According to DFT (r2SCAN), vacancy-mediated migration of Ti in TaC (space group Fm3̄m) (substituting for Ta, as a complex with a vacant Ta site) has a Bader charge of Ti (in the lowest state) of 1.76 e, a magnetic moment of Ti (in the lowest state) of 0.0 μB, a relaxation volume (in the lowest state) of -4.0 Å³ and a shortest Ti-C distance (in the lowest state) of 2.17 Å.
At the PBE0-D3(BJ)//ωB97X-D3(BJ) level, the process HfBr₃(g) + e⁻ → HfBr₂(g) + Br⁺(g) + 2e⁻ (remark: not checked against measurements) shows a thermochemical threshold energy at 0 K of 16.31 eV.
According to r²SCAN ΔSCF on r²SCAN+rVV10 geometries, a Cl atom (in CH3AlCl; bonded to Al, and to Ni of the surface) of reacted AlMe2Cl (split into CH3AlCl (on Ni and Si) and CH3 (on Si)) on bare NiSi(010), in the setting Pnma, whose b is the shortest axis (coverage 0.89 per nm²) (remark: its lab check passed, but had no case like this; the thin slab distorts; the surface is metastable, as it has a lower form; other products may be lower) has a core-level Cl 2p3/2 binding energy (from the Fermi level, calibrated to one measured line) of 198.84 eV.
At the harmonic transition-state theory on optB88-vdW//rev-vdW-DF2 level, *CH₃N(CH)CH₂ → *CH₃N(CH)CH + *H over Mo(110) (remark: the same calculation in rev-vdW-DF2 missed its lab check on barriers) shows a log10 of the forward rate constant in s⁻¹ (200 °C) of 8.3, a log10 of the forward rate constant in s⁻¹ (300 °C) of 9.2, a log10 of the forward rate constant in s⁻¹ (400 °C) of 9.8 and a log10 of the backward rate constant in s⁻¹ (300 °C, per site at unit coverages) of 5.3.
According to DFT (r2SCAN), an O atom (bonded to 2 In and 1 Zn; 3.66 Å from the defect) at an O vacancy (charge +2; the missing O was bonded to 2 In and 2 Zn; nearest metals In at 2.2 Å, Zn at 2.2 Å, Zn at 2.2 Å, In at 2.3 Å and Zn at 3.6 Å) in amorphous In-Ga-Zn oxide (In:Ga:Zn = 5:1:6) (remark: not checked against measurements; a learned potential made the glass; includes a lasting rearrangement of the glass; without the cell's charged background, about 0.2 eV higher per unit of positive charge; with the core hole its sign may differ) has an initial-state O 1s binding-energy shift (relative to its element's mean in the defect-free film) of 0.01 eV and an initial-state O 1s binding-energy shift (relative to the same atom without the defect) of 0.27 eV.
According to rev-vdW-DF2, CO₂ bound to the silicon-terminated (101̄1) face of hexagonal-phase MoSi₂ has a zero-point energy change on adsorption of 0.02 eV, a net Bader charge on the adsorbate of -1.57 e, a work function change on adsorption (one adsorbate per 1.07 nm²) of 0.22 eV and a highest harmonic wavenumber of the adsorbate of 1275 cm-1.
At the HSE06 on r²SCAN geometries level, an H on metal at interstitial H (charge -1) in In-Ga-Zn oxide (amorphous, 3:1:1 metal atomic ratio) (remark: such values missed their lab check, which had only other elements; a learned potential made the glass; most sites include a lasting rearrangement of the glass; most sites probably have a lower form) shows a size of the quadrupole coupling C_Q of ²H (mean over 16 sites) of 0.056 MHz, a size of the quadrupole coupling C_Q of ²H (lowest of 16 sites) of 0.034 MHz, a size of the quadrupole coupling C_Q of ²H (highest of 16 sites) of 0.106 MHz, a scatter (1σ) of the size of the quadrupole coupling C_Q of ²H (over 16 sites) of 0.019 MHz, a size of the quadrupole coupling C_Q of ²H (mean over the 7 sites where it's bonded to 2 In) of 0.047 MHz and a size of the quadrupole coupling C_Q of ²H (mean over the 3 sites where it's bonded to 1 In and 1 Ga) of 0.076 MHz.
According to PBE0-D3(BJ), gaseous BiCl2(NH2) has a shortest Bi-Cl distance (centre to ligand) of 2.444 Å, a longest Bi-Cl distance (centre to ligand) of 2.455 Å, a Bi-N distance (centre to ligand) of 2.105 Å, an intrinsic atomic orbital charge on the central Bi of 1.18 e and a Bader charge on the central Bi of 1.55 e.
At the r²SCAN+rVV10 level, the reaction O-H* + InMe3 → O-InMe2* + CH4 (InMe3 = trimethylindium) on a-Al₂O₃ slab with 7.2 surface OH per nm² (A = 1.11 nm² per cell) (remark: not checked against measurements; one patch of a glass that a learned potential made; the slab has a lower form) shows a reaction energy (from the separated reactants to the adsorbed products) of -2.61 eV, a reaction energy (from the separated reactants to the separated products) of -2.37 eV and a desorption energy of the gaseous product of 0.24 eV.
According to HSE06 ΔSCF on r²SCAN+rVV10 geometries, a surface Ge atom (bonded to Si and 3 Ge; 1.5 Å below the surface's top heavy atom; one of 3 alike) of bare Si0.5Ge0.5(100), with buckled dimers (p(2×2)) (remark: one random arrangement of the alloy; a 3p hole stands in for the 3d one) has a core-level Ge 3d5/2 binding energy (from the vacuum level, calibrated to one measured line) of 33.85 eV and a core-level Ge 3d5/2 binding-energy shift (relative to the substrate's own line) of -0.09 eV.
According to binary-encounter-Bethe (BEB) theory on Hartree-Fock orbitals with an ωB97M-V threshold, gaseous CHCl (name: chloromethylene) (remark: not checked against measurements; a ground state's spin is unsure) has an electron-impact ionization rate coefficient (Maxwellian electrons, kT = 2 eV) of 1.5e-16 m³/s, an electron-impact ionization rate coefficient (Maxwellian electrons, kT = 3 eV) of 1.2e-15 m³/s, an electron-impact ionization rate coefficient (Maxwellian electrons, kT = 5 eV) of 7.5e-15 m³/s and an electron-impact ionization rate coefficient (Maxwellian electrons, kT = 10 eV) of 3.8e-14 m³/s.
At the HSE06 on r²SCAN geometries level, a Ga atom (bonded to 4 O; 3.37 Å from the defect) at an O vacancy holding two H (charge +2; as one H on metal and a hydroxyl; the missing O was bonded to 2 In and 1 Ga; nearest metals Ga at 1.9 Å, In at 2.3 Å, In at 2.3 Å, Ga at 3.6 Å and In at 3.7 Å) in amorphous InGaO_x (In/Ga = 1/1) (remark: such values missed their lab check; a learned potential made the glass) shows a quadrupole coupling C_Q of ⁷¹Ga of 27.3 MHz.